Cd2SnS2Se [P3m1] | DFT (PBEsol) | calculated Eg: 0.00 eV
intermetallic Mn2Fe9Co [P-6m2], ruthenium-for-iron substitution (Ru_Fe) (site 1 of 5), doped with 11.1% ruthenium | PBEsol+DMFT (remark: not the ground state) | maximum long-time d-shell magnetic moment in the paramagnetic phase: 3.125 Bohr magnetons | largest instantaneous d-electron local moment: 3.417 Bohr magnetons